Calculated properties

When V2TiCrRbO8 in Cm (double counting: following, kelvin: 600) is calculated with r2SCAN+DMFT at 600 K, the percentage of magnetic-ion-derived states at the poorer edge of the DMFT gap Eg, reported as 0 if Eg is zero or set by a wide band is 84 %.
We ran r2SCAN+DMFT at 600 K on Sr4TiTa3O12 in P4/mmm (double counting: following, kelvin: 600) and found that its percentage of magnetic-ion-derived states at the poorer edge of the DMFT gap Eg, reported as 0 if Eg is zero or set by a wide band is 0.00 %.
We ran r2SCAN+DMFT at 600 K on WBO3 in R-3c (double counting: following, kelvin: 600) and found that its percentage of magnetic-ion-derived states at the poorer edge of the DMFT gap Eg, reported as 0 if Eg is zero or set by a wide band is 87 %.
When Hg3CuO4 in P-4 (double counting: following, kelvin: 600) is calculated with r2SCAN+DMFT at 600 K, the percentage of magnetic-ion-derived states at the poorer edge of the DMFT gap Eg, reported as 0 if Eg is zero or set by a wide band is 1 %.